When Gd-doped wurtzite AlN with Gd on 8.33% of cation sites ((0001) film at +1% biaxial strain, one quasi-random Al44Gd4N48 cell, uniform polarization reversal through the layered hexagonal structure) is calculated with r2SCAN+rVV10 (remark: this method missed its lab check; real films switch at far lower fields), the theoretical intrinsic coercivity from the steepest slope of the polarization-reversal path, forward is 31.7 MV/cm and the intrinsic coercive field from the maximum slope of the switching path, backward is 31.5 MV/cm. We ran transition-state theory on optB88-vdW//r2SCAN+rVV10 on HfCl4 adsorbed on a full inhibitor layer of pyridine (bound by pyridine → C5H4N* + ½ H2; 4.6 per nm²), less one molecule per cell, on bare molybdenum(110) (1.54 nm² cell) (remark: not checked against measurements; the inhibitors move aside, over an unknown barrier; with estimated vibrations) and found that its E_a(molecular desorption, 250 °C) in the Arrhenius rate law is 1.23 eV, its log10(k_des/s⁻¹) for molecular desorption at 150 °C is 2.5, its log10(k_des/s⁻¹) for molecular desorption at 250 °C is 5.3 and its log10(k_des/s⁻¹) for molecular desorption at 350 °C is 7.2. We ran r2SCAN meta-GGA on an O atom (bonded to 1 In, 1 Ga and 1 Zn at 1.79 to 2.10 Å) in amorphous InGaZnO4 of low density (5.53 g/cm³) (defect-free, quenched sample 8) (remark: such values missed their lab check; a learned potential made the glass) and found that its C_Q (e²qQ/h) of ¹⁷O is 4.12 MHz and its quadrupolar asymmetry is 0.66. We ran r2SCAN+rVV10 on a C atom (bonded to 3 H and Al; one of 2 alike) of intact adsorbed AlMe2Cl on fluorine-terminated (101) surface of α-cristobalite SiO₂ with 4.9 F atoms/nm² (coverage 0.61 per nm²) and found that its C–H bond length is 1.09 Å, its C–Al bond length is 1.94 Å and its z coordinate relative to the highest non-hydrogen atom of the slab without adsorbate is 2.3 Å. We ran r2SCAN meta-GGA on a free-standing 0.68 nm thick (110) film of MoSi2 in I4/mmm (3 atomic layers, with 5.6 F atoms/nm² adsorbed in an ordered layer on the top face, 300 K, current along [1-1-1]) (remark: not checked against measurements) and found that its ballistic Landauer conductance per unit width at μ − E_F = -0.2 eV is 7.17 G₀/nm, its ballistic Landauer conductance per unit width at μ − E_F = -0.1 eV is 6.05 G₀/nm, its ballistic Landauer conductance per unit width at μ − E_F = +0.1 eV is 3.79 G₀/nm and its ballistic Landauer conductance per unit width at μ − E_F = +0.2 eV is 4.12 G₀/nm. We ran r2SCAN meta-GGA on interstitial C in 3C-SiC in F-43m (in its lowest form at each charge) (remark: the spin is unsure; not checked against measurements) and found that its P_min (q = 0), lowest principal value of the elastic dipole tensor P_ij (P > 0 for expansion) is 13.9 eV, its P_2 (q = 0), elastic dipole tensor eigenvalue with P_1 ≤ P_2 ≤ P_3 (positive for expansion) is 13.9 eV and its largest eigenvalue of the defect force-dipole tensor at charge 0 (positive when the defect expands the lattice) is 28.3 eV. When an N dangling bond (backed by two Ga and one Al) near the interface of Si3N4 on the polar faces of Al0.25Ga0.75N (1.0 Å into the Al0.25Ga0.75N from interface 2, the N face, (000-1), of Al0.25Ga0.75N against Si3N4, total charge 0, reaction: N• + H2 → N-H + H) is calculated with HSE06 hybrid DFT (remark: one path at one site in one model; the dangling bond's spin starts on another atom; the bonds that change differ from those named; the released atom ends up bonded, not free; an end point may not be fully relaxed; the path dips below its end; not checked against measurements), the final-state energy, E_FS, with the bare neutral dangling bond and H₂ in the gas phase as the energy zero is 0.15 eV. We ran r2SCAN meta-GGA on a Zn atom (bonded to 5 O; 3.72 Å from the defect) at an O vacancy holding two H (charge 0; as two H on metals; the missing O was bonded to 1 Ga and 3 Zn; nearest metals Ga at 1.9 Å, Zn at 2.0 Å, Zn at 2.0 Å, Zn at 2.3 Å and Ga at 3.4 Å) in amorphous In-Ga-Zn oxide (In:Ga:Zn = 1:3:6) (remark: not checked against measurements; a learned potential made the glass; with the core hole its sign may differ) and found that its Zn 1s BE shift (initial state only) vs. mean Zn BE of the defect-free film is 0.03 eV and its initial-state zinc 1s core-electron binding energy minus that of the same atom without the defect is 0.09 eV. We ran RPBE//r2SCAN+rVV10 on the removal of one surface atom as H2O(g) on OH-terminated a-Al₂O₃ with 7.2 HCl/nm² adsorbed (rearranged structure) (1.11 nm² cell) (remark: not checked against measurements; a rebuilt layer, which a real surface needn't reach; an upper bound; one patch of a glass that a learned potential made) and found that its ΔE_removal at the most favorable site found, with any ligands drawn from the surface is 0.55 eV. When the reaction Ru(C6H6)(chd) → C12H13Ru* + H* (by C-H scission, and then H2O leaves to the gas, taking the surface's OH with it; Ru(C6H6)(chd) = (benzene)(1,3-cyclohexadiene)ruthenium) on native copper oxide modeled as Cu₂O(100) with 5.6 bridging OH nm⁻² (1.43 nm² cell) is calculated with optB88-vdW//r2SCAN+rVV10 (remark: not checked against measurements), the energy change from isolated reactants to adsorbed products, surface annealed is -0.81 eV, the net reaction energy with reactants and products at infinite separation and the surface annealed is -0.14 eV and the E_des of the gaseous product is 0.67 eV. When the gas-phase reaction Si(tBu)Cl3 → SiHCl3 + Me2C=CH2 is calculated with r2SCAN-D4//PBE0-D3(BJ) (remark: not checked against measurements), the reaction enthalpy at 298 K is 126.3 kJ mol⁻¹. When the reaction Ir(cod)(Cp)* + O* → Ir(Cp)* + cyclo[CH(O)CH2CH2CHCHCH2CH2CH]* on Ir(111) (cod: 1,5-cyclooctadiene) is calculated with optB88-vdW//rev-vdW-DF2 (remark: the same calculation in rev-vdW-DF2 missed its lab check; the path may rise further; only an estimate, as no saddle converged), the barrier height from the separately adsorbed reactants is 0.08 eV.